Calculated properties

At the GGA-PBEsol level, orthorhombic Cd1 Mg4 O5 (Immm, No. 71) shows a directional harmonic mean hole mass ⟨1/mh*⟩⁻¹ of 1.803 m_0.
According to GGA-PBEsol, orthorhombic Ge1 O4 Zr1 (F222, No. 22) (remark: doubtful) has a directional harmonic mean hole mass ⟨1/mh*⟩⁻¹ of 5.455 m_0.
At the PBE+D3(BJ) level, a sheet of orthorhombic Sb2 Se3 (Pnma, No. 62) (2 layers) shows a directional harmonic mean hole mass ⟨1/mh*⟩⁻¹ of 0.799 m_0.
According to r²SCAN, cubic Cu4 O1 S1 (P-43m, No. 215) has a directional harmonic mean hole mass ⟨1/mh*⟩⁻¹ of 0.437 m_0, an arithmetic mean of the Voigt and Reuss shear moduli of 2.51 GPa, a modulus of elasticity (Hill average) of 7.45 GPa, an elastic modulus C11 of 102.4 GPa, an elastic modulus C12 of 92.34 GPa and an elastic modulus C44 of 1.51 GPa.
At the GGA-PBE level, triclinic Hf1 O10 W2 Zr1 (P1, No. 1) (remark: doubtful) shows a directional harmonic mean hole mass ⟨1/mh*⟩⁻¹ of 2.701 m_0.
At the LDA level, a sheet of hexagonal Ga1 S1 (P6_3mc, No. 186) (3 layers) shows a directional harmonic mean hole mass ⟨1/mh*⟩⁻¹ of 5.094 m_0.
At the rev-vdW-DF2 level, rhombohedral Ge1 Mg1 O6 Si2 (R3, No. 146) shows a directional harmonic mean hole mass ⟨1/mh*⟩⁻¹ of 1.270 m_0.
At the PBE+D3(BJ) level, monoclinic Bi1 Sb1 Se2 Te1 (Cm, No. 8) shows a directional harmonic mean hole mass ⟨1/mh*⟩⁻¹ of 0.136 m_0.